formula	symmetry	theory	result
BaCu	P63/mmc	DFT-r2SCAN	chroma C* 17; lightness L* 79; a* (CIE 1976 L*a*b*) 5; b* color value (+ yellow, − blue) 16; minimum plasma frequency over polarization directions 2.72 eV; flat-surface solar absorptance 42 %
LiGaO₂	I4̄2d	DFT-r2SCAN	hydrostatic charge constant (dh) 0.0 pC/N; highest piezoelectric charge constant in shear 8.6 pC/N; max. thickness-shear k² 6.1 %
K₃GeClF₆	P6₃mc	DFT-r2SCAN	atomic volume 17.4 A^3/atom
L12 MnPt₃	Pm3̄m	phonons alone in PBEsol, with the spins held in order, at 300 K	resistivity due to electron-phonon scattering at 300 K 7.65 μΩ-cm; phonon-limited electron mean free path at 300 K 14.0 nm
Ca₂YS₃	P3̄m1	DFT-r2SCAN	total magnetic moment per atom 0.00 μB/atom
CuBe₄	P3̄m1	DFT-r2SCAN	theoretical density 3.71 g/cm^3; energy relative to the most stable decomposition products 148 meV per atom; atomisation energy per atom 3.76 eV per atom; Fermi-level density of states 0.17 per eV per atom
Rb2CO3	P21/c	DD-r2SCANH with spin-orbit coupling	calculated band-gap energy 8.17 eV
LaYSi₂	Cmcm	DFT-r2SCAN	theoretical density 4.96 g/cm^3; energy relative to the most stable decomposition products 52 meV per atom; atomisation energy per atom 5.15 eV per atom; Fermi-level density of states 0.58 per eV per atom